Calculated properties

MgPb3S3Se (space group R3m), neutral Pb vacancy (site 2 of 3), 32-atom cell, from the pure elements
functional: WC
remark: doubtful: it includes the strain energy of another functional's geometry
defect formation enthalpy ΔH_f: 2.22 eV

Fr₂CdSe₂ (space group Ibam), neutral H in an interstitial position (Hᵢ), 30-atom cell, from the pure elements
functional: HSE06 hybrid DFT
remark: doubtful: it includes the strain energy of another functional's geometry
defect formation enthalpy ΔH_f: 2.20 eV

RuSbP (space group Pmn2₁), neutral Sb vacancy (V_Sb), 24-atom cell, from the pure elements
functional: BEEF-vdW
defect formation enthalpy ΔH_f: 1.90 eV

Ni₃CuAl₂ (space group Cmmm), neutral Al vacancy (V_Al), 36-atom cell, from the pure elements
functional: r2SCAN+rVV10
remark: doubtful: it includes the strain energy of another functional's geometry
defect formation enthalpy ΔH_f: 2.79 eV

Au₃CuSn₄ (space group P-3m1), neutral Au vacancy (V_Au) (site 4 of 4), 48-atom cell, from the pure elements
functional: SOGGA11
remark: doubtful: it includes the strain energy of another functional's geometry
defect formation enthalpy ΔH_f: 0.43 eV

In₅Ga₂P₅As₂ (space group Imm2), neutral In vacancy (V_In) (site 4 of 5), 28-atom cell, from the pure elements
functional: optPBE-vdW
remark: doubtful: it includes the strain energy of another functional's geometry
defect formation enthalpy ΔH_f: 3.65 eV

Sc₆C₂PSe₃ (space group P-1), neutral Sc self-interstitial (Scᵢ), 36-atom cell, from the pure elements
functional: r2SCAN+D3(BJ)-ATM
defect formation enthalpy ΔH_f: 4.29 eV

In5GaP3As3 (space group Pm), neutral Ga-on-In antisite (site 5 of 5), 24-atom cell, from the pure elements
functional: TM
remark: doubtful: it includes the strain energy of another functional's geometry
defect formation enthalpy ΔH_f: -0.03 eV

AgAuAl₂O₄ (space group P-6m2), neutral Ag-on-Al antisite (Ag_Al), 32-atom cell, from the pure elements
functional: SCAN
remark: doubtful: it includes the strain energy of another functional's geometry
defect formation enthalpy ΔH_f: 9.27 eV

HfNbPtS6 (space group P3m1), neutral Pt-on-Nb antisite, 36-atom cell, from the pure elements
functional: SevenNet-0 (machine-learned potential)
remark: doubtful: it includes the strain energy of another functional's geometry
defect formation enthalpy ΔH_f: 2.03 eV

Ti3Ta2NbRu6 (space group P4mm), neutral Ta vacancy (next to 8 Ru, 4 Ta and 2 Ti), 24-atom cell, from the pure elements
functional: HSE06 hybrid DFT
remark: doubtful: it includes the strain energy of another functional's geometry
defect formation enthalpy ΔH_f: 1.16 eV

LuPd₂Si₂ (space group I4/mmm), neutral Si vacancy (V_Si), 25-atom cell, from the pure elements
functional: OFR2
remark: doubtful: it includes the strain energy of another functional's geometry
defect formation enthalpy ΔH_f: 2.14 eV